We ran ωB97X-D3(BJ) on the gas-phase protolysis Rh(C2H4)2(acac) + N2H4 → Rh(NH2NH)(C2H4)2 + Hacac (Hacac: acetylacetone (enol), acac: acetylacetonate) and found that its interatomic distance R(Rh-N) of the newly created bond in the first product is 2.00 angstrom, its Mayer bond order (MBO) of the newly formed Rh–N bond in the first product is 1.22, its Hirshfeld charge of Rh in the first product is 0.26 e, its distance between the newly bonded H and O atoms in the second product is 1.01 angstrom and its Mayer bond order of the new H-O bond in the second product is 0.86.